Simulation summary

1. Zn₂Na₂Si₂O₇ (Ama2, #40): DFT (r2SCAN) elastic stiffness C11 175 GPa, elastic stiffness C12 33.6 GPa, elastic stiffness C13 37.1 GPa, elastic stiffness C22 97.6 GPa, elastic stiffness C23 42.6 GPa, elastic stiffness C33 155 GPa
2. GaLaOS₂ (Pca2₁, #29): DFT (r2SCAN) elastic stiffness C11 115 GPa, elastic stiffness C12 40.5 GPa, elastic stiffness C13 24.6 GPa, elastic stiffness C22 87.6 GPa, elastic stiffness C23 39.3 GPa, elastic stiffness C33 139 GPa
3. ordered ZrSe₁.₅S₁.₅ (Pm, #6): r2SCAN+rVV10 and r2SCAN elastic stiffness C44 17.0 GPa, elastic stiffness C55 7.1 GPa, elastic stiffness C66 30.8 GPa, elastic stiffness C15 0.3 GPa, elastic stiffness C25 1.3 GPa, elastic stiffness C35 2.7 GPa
4. NbV3O8 (Cm): r2SCAN+U and HSE06 elastic stiffness C46 -8.4 GPa
5. TiV3O8 (Cc): r2SCAN+U and HSE06 elastic stiffness C11 247 GPa, elastic stiffness C12 110 GPa, elastic stiffness C13 153 GPa, elastic stiffness C22 248 GPa, elastic stiffness C23 122 GPa, elastic stiffness C33 266 GPa
6. wurtz-stannite FeCu₂SiS₄: r2SCAN and HSE06 elastic stiffness C44 29.1 GPa, elastic stiffness C55 28.2 GPa, elastic stiffness C66 29.7 GPa
7. GaNd₃O₆ (Cmc2₁, #36): DFT (r2SCAN) elastic stiffness C44 53.7 GPa, elastic stiffness C55 45.5 GPa, elastic stiffness C66 44.0 GPa
8. YScO₄ (Cm, #8): DFT (r2SCAN) elastic stiffness C46 10.8 GPa
9. GaEu₃O₆ (Cmc2₁, #36): r2SCAN and HSE06 elastic stiffness C11 218 GPa, elastic stiffness C12 74.2 GPa, elastic stiffness C13 90.4 GPa, elastic stiffness C22 218 GPa, elastic stiffness C23 89.3 GPa, elastic stiffness C33 269 GPa
10. V₃Si₂O₈ (Pc, #7): r2SCAN+U and HSE06 elastic stiffness C44 93.0 GPa, elastic stiffness C55 92.3 GPa, elastic stiffness C66 99.9 GPa, elastic stiffness C15 -1.2 GPa, elastic stiffness C25 2.9 GPa, elastic stiffness C35 17.2 GPa
11. SnAg₂BaSe₂S₂ (C2, #5): r2SCAN+rVV10 and r2SCAN elastic stiffness C11 73.3 GPa, elastic stiffness C12 24.4 GPa, elastic stiffness C13 33.8 GPa, elastic stiffness C22 49.6 GPa, elastic stiffness C23 26.8 GPa, elastic stiffness C33 73.6 GPa
12. ordered BaHf₀.₇₅Ti₀.₂₅O₃ (Amm2, #38): DFT (r2SCAN) elastic stiffness C44 103 GPa, elastic stiffness C55 101 GPa, elastic stiffness C66 102 GPa
13. BiNa₃O₃ (I-43m, #217): DFT (r2SCAN) elastic stiffness C11 81.9 GPa, elastic stiffness C12 26.6 GPa, elastic stiffness C44 29.8 GPa
14. InScBi₂O₆ (R3, #146): DFT (r2SCAN) elastic stiffness C15 3.3 GPa
15. BiAlPt₂Hf₂ (I-42d, #122): DFT (r2SCAN) elastic stiffness C11 214 GPa, elastic stiffness C12 107 GPa, elastic stiffness C13 103 GPa, elastic stiffness C33 214 GPa, elastic stiffness C44 72.5 GPa, elastic stiffness C66 71.4 GPa
16. C₃H₄KN₇O (P2₁, #4): r2SCAN+rVV10 and r2SCAN elastic stiffness C46 4.3 GPa
17. NaAlO2 (Pna21): DFT (r2SCAN) elastic stiffness C11 143 GPa, elastic stiffness C12 84.8 GPa, elastic stiffness C13 32.8 GPa, elastic stiffness C22 151 GPa, elastic stiffness C23 67.2 GPa, elastic stiffness C33 145 GPa
18. Dy₄Na₅Si₄O₁₆F (I-4, #82): DFT (r2SCAN) elastic stiffness C11 187 GPa, elastic stiffness C12 87.2 GPa, elastic stiffness C13 76.6 GPa, elastic stiffness C33 223 GPa, elastic stiffness C44 56.5 GPa, elastic stiffness C66 50.3 GPa
19. melilite-type BeCa₂Si₂O₇: DFT (r2SCAN) elastic stiffness C11 225 GPa, elastic stiffness C12 81.8 GPa, elastic stiffness C13 60.8 GPa, elastic stiffness C33 208 GPa, elastic stiffness C44 49.5 GPa, elastic stiffness C66 93.6 GPa
20. half-Heusler SnPdHf: DFT (r2SCAN) elastic stiffness C11 205 GPa, elastic stiffness C12 101 GPa, elastic stiffness C44 74.9 GPa
21. ordered BeSiAs₁.₅P₀.₅ (C2, #5): DFT (r2SCAN) elastic stiffness C46 0.4 GPa
22. NbCu₃Te₂Se₂ (Cmm2, #35): r2SCAN+rVV10 and r2SCAN elastic stiffness C44 23.3 GPa, elastic stiffness C55 21.8 GPa, elastic stiffness C66 29.0 GPa
23. Mg₃Te₂Se (Cc, #9): r2SCAN+rVV10 and r2SCAN elastic stiffness C44 12.5 GPa, elastic stiffness C55 12.4 GPa, elastic stiffness C66 16.7 GPa, elastic stiffness C15 6.1 GPa, elastic stiffness C25 -5.9 GPa, elastic stiffness C35 0.0 GPa
24. Sc₂Co₂Ca₅O₁₂ (C2, #5): r2SCAN+U and HSE06 elastic stiffness C11 201 GPa, elastic stiffness C12 70.5 GPa, elastic stiffness C13 90.4 GPa, elastic stiffness C22 190 GPa, elastic stiffness C23 69.7 GPa, elastic stiffness C33 233 GPa
25. ordered CuAlTe₁.₅S₀.₅ (C2, #5): r2SCAN+rVV10 and r2SCAN elastic stiffness C44 38.3 GPa, elastic stiffness C55 26.6 GPa, elastic stiffness C66 41.2 GPa, elastic stiffness C15 -11.1 GPa, elastic stiffness C25 1.4 GPa, elastic stiffness C35 9.6 GPa
26. ordered ZnGe₀.₅Si₀.₅As₂ (I-4, #82): DFT (r2SCAN) elastic stiffness C16 0.5 GPa
27. ZnCa₃O₄ (Pmn2₁, #31): DFT (r2SCAN) elastic stiffness C11 137 GPa, elastic stiffness C12 108 GPa, elastic stiffness C13 58.0 GPa, elastic stiffness C22 136 GPa, elastic stiffness C23 58.2 GPa, elastic stiffness C33 145 GPa
28. WLa₂O₆ (P2₁2₁2₁, #19): DFT (r2SCAN) elastic stiffness C44 42.0 GPa, elastic stiffness C55 47.9 GPa, elastic stiffness C66 55.7 GPa
29. KLaSiS4 (P21): r2SCAN+rVV10 and r2SCAN elastic stiffness C46 -1.2 GPa
30. ordered Sc₀.₅Al₀.₅N (Pmc2₁, #26): DFT (r2SCAN) elastic stiffness C11 291 GPa, elastic stiffness C12 139 GPa, elastic stiffness C13 126 GPa, elastic stiffness C22 301 GPa, elastic stiffness C23 155 GPa, elastic stiffness C33 146 GPa
31. Tl3Cu3Ta2S8 (C2): r2SCAN+rVV10 and r2SCAN elastic stiffness C11 33.8 GPa, elastic stiffness C12 12.1 GPa, elastic stiffness C13 14.3 GPa, elastic stiffness C22 93.9 GPa, elastic stiffness C23 19.1 GPa, elastic stiffness C33 35.8 GPa
32. Y3RuO7 (C2221): r2SCAN and HSE06 elastic stiffness C44 99.4 GPa, elastic stiffness C55 90.2 GPa, elastic stiffness C66 85.2 GPa